Calculations on the In₂CaO₄(311) surface (space group Fd3̄m) with r²SCAN yield a specific surface energy of 1.32 J/m². With r²SCAN, we obtain for Al₂NiHf₆ (space group P6̄2m) an ω_p,mid/ω_p,max (principal values) of 0.31, a solar absorptivity of a planar surface of 45 %, a luminous transmittance in daylight (10 nm film) of 21 %, a localised surface plasmon Q factor (−ε_1/ε_2) for 633 nm light of 0.00, a spectral reflectance at 633 nm of 52 % and a polarization contrast in reflectance at 633 nm of 2 points. With r2SCAN+U, we obtain for CuFeO3 (space group R-3) a G of 92 GPa and a Young's modulus of elasticity of 241 GPa. With r²SCAN, we obtain for CaCdZn2O4 (space group I-42m) a formation energy from the elements of -1.83 eV atom⁻¹.